HSE06 hybrid DFT run on BaRu2Sn (space group R-3m) finished: net magnetic moment = 0.4 μB per atom
HLE17 run on Cd2MnI6 (space group P-31m) finished: net magnetic moment = 0.6 μB per atom
r²SCAN+D3(BJ) run on ordered CuSn0.5Si0.5O3 (space group Pmm2) (remark: not the ground state) finished: net magnetic moment = 0.2 μB per atom
r2SCAN meta-GGA run on RuAlCl6 (space group R-3m), -1% uniaxial strain along [0001] (remark: not the ground state) finished: net magnetic moment = 0.0 μB per atom
DFT (PBEsol) run on Ni5Pb (space group Cmmm) finished: net magnetic moment = 0.1 μB per atom
r²SCAN+rVV10 run on Ni2Co3Pd (space group P-6m2), under biaxial strain of -1.5% in the (11-20) plane finished: net magnetic moment = 1.3 μB per atom
r2SCAN meta-GGA run on hexagonal FeGe (space group P6/mmm), +1.5% biaxial strain in the (10-10) plane finished: net magnetic moment = 1.1 μB per atom [measured: unstrained FeGe (B20, P213): saturation moment per atom = 0.5 μB (bulk, field-saturated helimagnet)]
HSE06 hybrid DFT run on MnPtCu2 (space group I4/mmm), uniaxially strained by +1.5% along [110] finished: net magnetic moment = 1.1 μB per atom
r2SCAN meta-GGA run on YCo2SiAs (space group I4mm), lattice fixed to that of YCo2SiP finished: net magnetic moment = 0.3 μB per atom
DFT (PBEsol) run on W3TiC4 (space group P-6m2) (remark: doubtful: two programs disagree under PBEsol) finished: net magnetic moment = 0.1 μB per atom
r²SCAN+rVV10 run on Mn3B4 (space group Immm) finished: net magnetic moment = 1.0 μB per atom
r²SCAN+rVV10 run on Sr2Fe3O5 (space group Cmmm) finished: net magnetic moment = 1.1 μB per atom
AM05+SOC run on LaMn2Si2 (space group I4/mmm) finished: net magnetic moment = 0.7 μB per atom [measured: saturation moment per atom = 0.616 μB (ThCr2Si2 type, powder, 4.2 K, at 20 kOe, Faraday method)]
DFT (PBEsol) run on FeCoPt2 (space group P4/mmm) finished: net magnetic moment = 1.4 μB per atom
TPSS run on VTe2 (space group P-6m2), on the lattice of MoTe2 finished: net magnetic moment = 0.3 μB per atom
DFT (PBEsol) run on PuCl3 (space group P63/m), under biaxial strain of +3% in the (0001) plane finished: net magnetic moment = 1.2 μB per atom
r2SCAN meta-GGA run on CoNi5 (space group P4/mmm), uniaxially strained by +1.6% along [110] finished: net magnetic moment = 0.9 μB per atom
GAM run on Fe2P2O7 (space group C2/m) finished: net magnetic moment = 0.7 μB per atom
WC run on SrMn2Bi2 (space group P-3m1), lattice fixed to that of CaMn2Bi2 finished: net magnetic moment = 1.8 μB per atom
DFT (PBEsol) run on CuV2O6 (space group P-1), uniaxially strained by +0.5% along [001] finished: net magnetic moment = 0.1 μB per atom
HSE06 hybrid DFT run on Ca3MnCuO5 (space group Imm2) finished: net magnetic moment = 0.4 μB per atom
r²SCAN+rVV10 run on VPt2Se4Te2 (space group C2/m) finished: net magnetic moment = 0.2 μB per atom
DFT-LDA run on Ba2CuTeO6 (space group I4/mmm) finished: net magnetic moment = 0.1 μB per atom
r2SCAN meta-GGA run on Ta2AlCo5 (space group C222), uniaxially strained by +2.4% along [100] finished: net magnetic moment = 0.5 μB per atom
DD-RSH-CAM run on Ba4ZnCuO6 (space group C2/m) finished: net magnetic moment = 0.1 μB per atom
HSE06 hybrid DFT run on Cd2MnI2Cl4 (space group C2/m) finished: net magnetic moment = 0.6 μB per atom
r²SCAN+rVV10 run on TiNiIrSn (space group I-4m2) finished: net magnetic moment = 0.3 μB per atom
DFT-LDA run on CdCrSn (space group P4/nmm) finished: net magnetic moment = 0.0 μB per atom
EV93 run on Pt7Ni2 (space group P-31m), under biaxial strain of +2.4% in the (11-20) plane finished: net magnetic moment = 0.4 μB per atom
vdW-DF run on V2MnIr2Ru (space group I4mm) finished: net magnetic moment = 0.6 μB per atom
HISS run on Cu3CeBi2 (space group P-3m1) finished: net magnetic moment = 0.2 μB per atom
DFT (PBEsol) run on ScMnNi2 (space group P4/mmm) (remark: doubtful: it relaxed to a cell whose proportions differ from the given one's by over 8%) finished: net magnetic moment = 0.9 μB per atom